Ca₂BiVO₆ [Cmc2₁], N(O) center; the study of a defect (r²SCAN, against HSE06's band edges, with one trapped carrier's self-interaction removed); defect's formation energy in mid-gap, under the growth that favours it 2.70 eV
Ag2Ga2SeS3 [C2], Be on Ga's site; the study of a defect (r²SCAN, against HSE06's band edges); defect's formation energy in mid-gap, under the growth that favours it 0.41 eV; defect's formation energy in mid-gap on its cheapest site, under the growth that favours it 0.41 eV
Sr2Pt4In3 [Cmce], neutral Sr vacancy, Sr-rich; DFT-PBEsol; defect formation energy 2.99 eV
Hg₂GeTe₄ [I-42m], Vac(Te)⁰ center; r²SCAN+rVV10; change of the net moment by a vacancy 0.00 μB
CuO₂ (copper peroxide) [P4₂/mnm]; DFT-r2SCAN; energy of formation -0.19 eV per atom
Mo₄Ni₂C [Fd-3m]; DFT-r2SCAN; volume 12.7 Å³ per atom
ZnTi4N3 [P63/mmc], interstitial F; DFT-r2SCAN; binding energy of one added F atom 3.60 eV; volume that one added F atom takes up 3.6 Å³; change of the cell's net moment with one F atom added 0.00 μB
skutterudite cobalt triarsenide; DFT-r2SCAN; energy of formation -0.28 eV per atom
Mg₄TeSe₃ [R-3m]; DFT-HSE06; calculated band gap 1.15 eV
beta-tin Ge [I41/amd]; DFT-r2SCAN; net moment 0.00 μB per atom
GaAl3N4 [Pm], Cu on Ga's site; r²SCAN, against HSE06's band edges; defect's donor level, below the conduction-band bottom 3.96 eV; defect's acceptor level, above the valence-band top 2.03 eV; defect's deepest level, from the nearer band edge 2.03 eV
Sc₂TeS₂ [Immm]; DFT-r2SCAN; energy of formation -1.93 eV per atom